First-principles data

At the SCAN level, Cu3InTiSe4 (P-43m) shows a CBM effective mass of 1.11 m_0.
At the DFT-LDA level, a (11-20) slab of Mn4GaC2As (P-6m2) (4.4 Å film) shows an electron work function of 4.6 eV.
At the MACE-MPA-0 (machine-learned potential) level, MnNi2 (I41/amd) (remark: without LO-TO splitting) shows a highest Γ-point phonon frequency of 260 cm-1.
According to r2SCAN meta-GGA, a (110) slab of RuIr3 (P4/mmm) (5.7 Å film) has an electron work function of 5.3 eV.
At the r2SCAN meta-GGA level, a (110) slab of BaCuSn (C2/m) (8.3 Å film) shows an average nearest-neighbour interatomic distance of 2.728 Å, a z_max − z_min of the slab's atomic positions of 7.177 Å and a shortest interatomic distance of 2.481 Å.
According to optB88-vdW, a Ge-for-Al substitution (Ge_Al) (next to 4 Al, 4 Nb and 4 Ti) in Ti3NbMoAl3 (P4mm) (1 in 12) has a N(E) within ~0.4 eV of EF of 0.938 states/eV per atom.
According to HSE03, a Mg-for-Ti substitution (Mg_Ti) in C54 TiSi2 (Fddd) (12.5% Mg) has a N(E) within ~0.4 eV of EF of 0.298 states/eV per atom.
At the DFT (PBEsol) level, the (111) surface of In3Sn (Pm-3m) (5.4 Å film) shows a surface energy σ of 0.4 J/m^2.